Simulation summary

Ni6InPdSn3Sb (Pmm2, #25) / PET-OMat-S (machine-learned potential) / S-wave velocity of the polycrystalline material 2.171 km/s / Debye temperature (elastic) 282.7 K
BaSrAl4S4Se4 (C222, #21) / PET-OMAD-S+D3(BJ) (machine-learned potential) / S-wave velocity of the polycrystalline material 2.463 km/s / Debye temperature (elastic) 280.9 K
Nb-Mo-Co compound Nb2Mo2Co3 (P3m1, #156) / PET-OMat-S (machine-learned potential) / S-wave velocity of the polycrystalline material 3.359 km/s / Debye temperature (elastic) 461.8 K
CuAg3Cd2I8 (copper silver cadmium iodide) (C2, #5) / PET-OMat-S (machine-learned potential) / S-wave velocity of the polycrystalline material 1.064 km/s / Debye temperature (elastic) 104.4 K